P-site S in SrRh2P2 (I4/mmm) (site fraction 1/10) was studied in r2SCAN+SOC, where its electronic DOS in a window of about ±0.4 eV centered on the Fermi energy equals 0.442 states/eV per atom.
Zr3Co2Cu3 (P-62m) was studied in DFT (LDA), where its electronic DOS in a window of about ±0.2 eV centered on the Fermi energy equals 0.953 states/eV per atom.
Within hybrid DFT (HSE06), a neutral Ga-on-Ir antisite in BaCaIrGa (R3m) (28-atom cell) is found to have an electronic DOS in a window of about ±0.4 eV centered on the Fermi energy of 0.631 states/eV per atom.
Within hybrid DFT (HSE06), Nb3Zr3GeSi2 (P-62m) is found to have a computed VBM–CBM gap of 0.00 eV.
A neutral H interstitial in In7GaSb8 (Pmm2) (32-atom cell, from the pure elements) was studied in r2SCAN+D4 (remark: doubtful), where its formation energy E_f equals 1.19 eV.
Ti4C3Bi (P6_3/mmc) was studied in PET-OMat-S (machine-learned potential), where its C44 equals 51.40 GPa and its Poisson's ratio νH in the Hill approximation equals 0.291.
PdAg (P-6m2) was studied in r2SCAN-L, where its electronic DOS in a window of about ±0.2 eV centered on the Fermi energy equals 0.478 states/eV per atom and its average Fermi velocity equals 6.282 10⁵ m/s.
Within PET-OMat-S (machine-learned potential), the (1 0 0) surface plane of MgZrN2 (Pnma) (film thickness 9.6 Å) is found to have a surface formation energy of 1.34 J/m².
Ca4Bi2AsPO12 (Cm) was studied in DFT (r2SCAN), where its bulk elastic modulus equals 72 GPa.
Se substituting for N (next to 1 As) in Mg2AsN3 (Cmc21) (1 in 24) was studied in vdW-DF-cx, where its net spin magnetization integrated over the cell equals 1 μ_B and its maximum spin magnetic moment on a single atom equals 0.314 μ_B.
Mg substituting for Cu in Cu3SbS4 (P-43m) (1 in 12) was studied in MACE-MPA-0 (machine-learned potential), where its energy of substitution equals -1.79 eV.
Within DFT (r2SCAN), HfGe2 (C2/c) is found to have a lattice constant a of 3.786 Å, a length of lattice vector b of 15.04 Å and a unit-cell edge length c of 3.747 Å.
Mo-site Cr in NbMoGe4 (C2/m) (site fraction 1/6) was studied in hybrid DFT (HSE06) (remark: doubtful: a missing or small moment may come from starting with too little spin, or none), where its energy of substitution equals 2.02 eV.
Within hybrid DFT (HSE06), the (1 0 0) surface plane of CoAgAl2 (I-4m2) (film thickness 9.1 Å) (remark: doubtful) is found to have an electronic DOS in a window of about ±0.2 eV centered on the Fermi energy of 0.386 states/eV per atom.
Within HSE06@PBE, an ultrathin sheet of ordered In0.5Ga0.5Se (P3m1) (1L) (remark: doubtful) is found to have an ionization energy of 6.24 eV.
ordered SiS0.5Se1.5 (C2/m) was studied in rVV10, where its V/N equals 27.2 Å³ per atom.
Within DFT (r2SCAN), the (0 0 1) surface plane of Ti6CrGa5 (Immm) (film thickness 12.0 Å) is found to have an avg. NN distance rNN of 2.663 Å, a z_max − z_min of the slab's atomic positions of 10.05 Å and a shortest nearest-neighbor distance of 2.548 Å.
Within hybrid DFT (HSE06), F-site H in SrPO3F (P2_1/c) (site fraction 1/4) is found to have an energy of substitution of 3.73 eV.
Within BLYP, MgZn5Se6 (P-62m) (remark: doubtful: it includes the strain energy of another functional's geometry) is found to have a formation energy from the elements of -0.74 eV/atom.
Within DFT (PBEsol), the (100) surface of YMnSiN (P4/nmm) (3.6 Å film) is found to have a work function φ of 3.82 eV.
The neutral Ge vacancy in SrNiSn2Ge (I4mm) (25-atom simulation cell, with respect to the elemental phases) was studied in DFT (PBEsol), where its formation energy E_f equals 1.45 eV.
Within DFT (PBEsol), the (0 0 1) surface plane of ReAl12 (Im-3) (film thickness 3.7 Å) is found to have a surface formation energy of 1.39 J/m².
Within GAM, the (0 1 0) surface plane of Rb2CdZn2S4 (C2/m) (film thickness 7.7 Å) (remark: doubtful: it includes the strain energy of another functional's geometry) is found to have a surface formation energy of 0.42 J/m².
The (1 1 0) surface plane of MnRuNiAl (F-43m) (film thickness 4.1 Å) was studied in DFT (PBEsol), where its surface formation energy equals 2.27 J/m².
Within rVV10, an ultrathin sheet of MgPSe3 (R-3) (3 layers thick) is found to have a computed Eg^dir of 1.895 eV.
Pd-site Au in BaPdRhGe2 (I-4m2) (site fraction 1/5) was studied in DFT (r2SCAN), where its electronic DOS in a window of about ±0.4 eV centered on the Fermi energy equals 0.606 states/eV per atom.
A neutral Ba interstitial in NaBa4B3N6 (Im-3m) (28-site supercell) was studied in SCAN0, where its computed widest band gap in the vicinity of the Fermi level equals 1.561 eV and its computed gap between the highest occupied and lowest unoccupied levels equals 0.000 eV.
Within DFT (PBEsol), Y-site In in double perovskite Ba2YSbO6 (site fraction 1/4) is found to have a computed widest band gap in the vicinity of the Fermi level of 2.836 eV and a computed gap between the highest occupied and lowest unoccupied levels of 2.836 eV.
Within DFT (r2SCAN), Ga-site Zn in Ta2GaC (R3m) (dopant: Zn, 25%) is found to have an electronic DOS in a window of about ±0.4 eV centered on the Fermi energy of 0.291 states/eV per atom.
Zn-site Au (site 4 of 4) in ordered ZnS0.25Te0.75 (P3m1) (site fraction 1/16) was studied in OFR2 (remark: doubtful: the moment doesn't fit the electron count, so bands are partly filled on this k-mesh), where its net spin magnetization integrated over the cell equals 0.557 μ_B and its maximum spin magnetic moment on a single atom equals 0.083 μ_B.
The (1 0 0) surface plane of Cs2NiH4 (I4/mmm) (film thickness 6.1 Å) was studied in DFT (LDA), where its computed VBM–CBM gap equals 1.68 eV.
Within BLYP, HfZr2O (C2) (remark: doubtful: it includes the strain energy of another functional's geometry) is found to have a formation energy from the elements of -1.38 eV/atom.